compound & space group & functional & total magnetic moment per atom [μB per atom] \\
\hline
CsHgRuCl6 & P312 & r2SCAN+rVV10 & 0.00 \\
LaCr2AmO6 & Pmc21 & r2SCAN+U & 0.60 \\
SrLa4N5 & Immm & r²SCAN & 0.10 \\
CsLiUSe3 & Cmcm & r2SCAN+rVV10 & 0.00 \\
SrCoSn2 & Cmcm & r²SCAN & 0.00 \\
BaAg2OsBr8 & P-1 & r2SCAN+rVV10 & 0.00 \\
La3Ag4In4 & Immm & r²SCAN & 0.09 \\
VRh6Zn5 & Cmmm & r²SCAN & 0.00 \\
Ni6RhPt & P4/mmm & r²SCAN & 0.79 \\
Mn2PtS6 & C2/m & r2SCAN+rVV10 & 0.00 \\
Li3CrU3S8 & R-3m & r²SCAN & 0.73 \\
AuSc4N3 & P63/mmc & r²SCAN & 0.10 \\
Cu2CoF6 & C2/m & r2SCAN+U & 0.00 \\
NiP3O9 & P212121 & r2SCAN+U & 0.00 \\
Ni3Co3Te8 & R-3m & r²SCAN & 0.00 \\
Ag2MnF6 & P-3 & r2SCAN+U & 0.33 \\